DFT results

At the r2SCAN meta-GGA level, niobium monosulfide (Pnma) shows a formation energy of -1.11 eV/atom. According to r2SCAN+U, Er7Mn8O24 (Pm) has a formation energy of -2.92 eV/atom. According to r2SCAN+rVV10, titanium molybdenum selenide (TiMo6Se8) (P-1) has a density of 6.82 g/cm³, an energy above competing phases of -2 meV/atom and a cohesive energy of 4.89 eV/atom. At the HSE06 hybrid DFT level, half-Heusler YPdSb (F-43m) shows a calculated band gap of 0.44 eV. At the r2SCAN meta-GGA level, HfInGa2 (I-4m2) shows a magnetic moment of 0.00 μB/atom. According to r2SCAN meta-GGA, intermetallic ReFe (P4/nmm) has a volume of 13.3 Å³/atom. At the HSEsol level, Be4Ge5Sb6Se (F-43m) shows a calculated least direct gap of 0.52 eV, a density of 5.37 g/cm³ and an energy above competing phases of 34 meV/atom. At the HSE06 hybrid DFT level, Be13Si3B6C2 (I-43m) shows a calculated band gap of 0.94 eV. At the r2SCAN meta-GGA level, intermetallic La3Zr5Ta2 (Pmc21) shows a volume of 27.1 Å³/atom. At the r2SCAN meta-GGA level, tetragonal barium carbide shows a formation energy of -0.09 eV/atom. Measurements on it find a formation enthalpy of -17.7 kcal/mol (298 K). At the r2SCAN meta-GGA level, copper tungsten oxide (CuWO3) (P-1) shows a magnetic moment of 0.00 μB/atom. At the r2SCAN+rVV10 level, magnesium mercury telluride (MgHg7Te8) (F-43m) shows a magnetic moment of 0.00 μB/atom. According to r2SCAN meta-GGA, bismuth iridium oxide (Bi6IrO12) (P-1) has a shear modulus of 28 GPa and a Young's modulus of 68 GPa. At the r2SCAN meta-GGA level, intermetallic CaIr3 (Cmcm) shows a volume of 17.7 Å³/atom. At the r2SCAN+U level, Mn2O3 (C2/c) (remark: not an altermagnet) shows a spin polarisation of a current along its best direction of 0.00 %, a largest altermagnetic splitting of 0.00 eV and a mean altermagnetic splitting of 0.000 eV. At the r2SCAN meta-GGA level, Hf3Nb5S4 (C2/m) shows a formation energy of -1.00 eV/atom. According to r2SCAN meta-GGA, yttrium manganese iron carbide (Y3MnFe2C6) (Amm2) has a bulk modulus of 152 GPa. According to r2SCAN+rVV10, magnesium gold sulfide (MgAu2S2) (P41212) has a volume of 22.7 Å³/atom. At the diffusion Monte Carlo on cohesion (with LDA's fixed nodes) level, Y9Sb7O24 (R3) shows a cohesive energy by diffusion Monte Carlo of 5.82 eV per atom. At the HSE06 hybrid DFT level, NaSbF6 (Ia-3) shows a calculated band gap of 7.48 eV. According to r2SCAN+rVV10, silver bismuth gallium oxide (AgBi2GaO5) (P-1) has a formation energy of -1.35 eV/atom. According to B3LYP, MgTa2N4 (I-42d) has a volume of 12.5 Å³/atom. At the r2SCAN+U level, AlVO3 (R-3) shows a shear modulus of 115 GPa and a Young's modulus of 297 GPa. According to r2SCAN meta-GGA, magnesium indium nitride (Mg3InN3) (P63/mmc) has a density of 3.69 g/cm³, an energy above competing phases of 236 meV/atom, a cohesive energy of 3.58 eV/atom and a states at Fermi level of 0.04 per eV per atom.